First-principles data

## MgS₄TeZn₄ (11-20) [R3m], 3.9-Å-thick slab
HSE06 results
mean nearest-neighbour (NN) spacing: 2.302 Å
slab thickness d between the centres of the outermost atoms: 2.987 Å
min. internuclear distance: 2.254 Å